First-principles data

When NaCaLaBr₆ (space group P3) is calculated with HSE06+BSE (remark: doubtful), the binding energy of the lowest direct exciton is 0.918 eV, the energy of the lowest bright exciton is 4.225 eV and the refractive index at 589 nm with excitons is 2.129.
When BaVPO₆ (space group P312) is calculated with G0W0+BSE, the binding energy of the lowest direct exciton is 1.106 eV.
We ran HSE06+BSE on MgCN₂ (space group R3̄m) (-3% uniaxial strain along [11-20], other dimensions held) and found that its binding energy of the lowest direct exciton is 1.633 eV and its refractive index at 589 nm with excitons is 1.929.
When SiBr₄ (space group I4̄3m) is calculated with HSE06+BSE, the binding energy of the lowest direct exciton is 2.288 eV, the energy of the lowest bright exciton is 4.210 eV and the refractive index at 589 nm with excitons is 1.748.